Computed values

Cu (Fm-3m), adsorbed atomic F on the (111) surface, unreconstructed, with the B step (close-packed, with a triangular microfacet), on the vicinal (332) surface with terraces 11.7 Å wide, one F per 7.6 Å of step, with F at the step, bonded to 1 Cu of the step's edge
functional: DFT-PBEsol
height h above the ideal (unrelaxed) step edge: 1.49 Å
signed horizontal distance from the ideal, unrelaxed step edge (downhill positive): 0.86 Å
shortest fluorine-copper distance: 1.80 Å

monoclinic zirconium(IV) oxide (P21/c), O_{i} center, charge -2
functional: DFT-r2SCAN
remark: such values missed their lab check
initial-state O 1s core-level binding energy shift relative to the pristine crystal for an atom 0.0 Å from the defect center: -1.15 eV
initial-state O 1s BE shift vs. pristine bulk (one atom at 2.4 Å from the defect center, lower-valued of 2 distinct environments there): -0.73 eV
initial-state O 1s core-level shift (CLS, binding-energy scale) from pristine bulk for one atom in the shell 2.4 Å from the defect center, higher in value of the shell's 2 site classes: -0.56 eV
initial-state O 1s core-level binding energy shift relative to the pristine crystal for an atom 2.5 Å from the defect center: -0.51 eV
initial-state O 1s BE shift vs. pristine bulk (one atom at 2.6 Å from the defect center, lower-valued of 2 distinct environments there): -0.54 eV
initial-state O 1s core-level shift (CLS, binding-energy scale) from pristine bulk for one atom in the shell 2.6 Å from the defect center, higher in value of the shell's 2 site classes: -0.37 eV

the gas-phase dissociation HCNH⁺ → HCN⁺ + H, parent molecule: iminomethyl radical
functional: ωB97M-V//ωB97X-D3(BJ)
remark: not checked against measurements
D(0 K): 7.13 eV

α-Al2O3 (R-3c), F on O's site, charge 0, spin 1/2, about C2 symmetry, nucleus: Al with 1 F at 1.78 Å and 5 O at 1.85 to 1.97 Å, 2.96 Å from the atom with the most spin, mean of 2 alike
functional: r²SCAN on HSE06 geometries
remark: this charge is never the stable one; the isotropic part lacks core polarization
²⁷Al Fermi contact coupling A_iso: 23.7 MHz
²⁷Al dipolar hyperfine coupling b (A∥ = a_iso + 2b): 1.49 MHz

OH* on Si/Ti-terminated Ti5Si3(0001)
functional: rev-vdW-DF2
remark: the program warned about an electronic state
shortest O–Ti bond length between adsorbate and surface: 2.12 Å
r(O–H) within the adsorbate: 0.97 Å

amorphous In-Ga-Zn oxide (In:Ga:Zn = 1:3:2), Ga atom (bonded to 4 O; 3.32 Å from the defect) at an O vacancy holding one H (charge +1; as H on metal; the missing O was bonded to 2 Ga and 1 Zn; nearest metals Ga at 1.7 Å, Zn at 1.9 Å, Ga at 2.1 Å, Ga at 2.9 Å and In at 3.5 Å)
functional: DFT-r2SCAN
remark: not checked against measurements; a learned potential made the glass; without the cell's charged background, about 0.2 eV higher per unit of positive charge; with the core hole its sign may differ
Ga 1s BE shift (initial state only) vs. mean Ga BE of the defect-free film: 0.15 eV
change in the atom's initial-state Ga 1s binding energy on introducing the defect: -0.10 eV

bare Ru(0001) surface, intact adsorbed NO, coverage 0.99 per nm²
functional: r²SCAN on r²SCAN+rVV10 geometries
work function (WF) of the surface with the adsorbed species: 5.36 eV

CH3CH(CH2)CH3* on Al/Ni-terminated NiAl(110)
functional: rev-vdW-DF2
shortest C–Al bond length between adsorbate and surface: 2.09 Å
shortest C–Ni bond length between adsorbate and surface: 2.35 Å
length of the longest C-C bond within the adsorbed species: 1.54 Å